Computed values

Crystal & Space group & Functional & Result \\
\hline
GaAu$_{8}$Cu$_{6}$ & #148 & r2SCAN & mean Bader charge (Cu) 0.30 e; mean Bader charge (Au) -0.28 e; mean Bader charge (Ga) 0.43 e \\
KLiPb2Br6 & R3 & r2SCAN+rVV10 & volume 33 Å³ per atom \\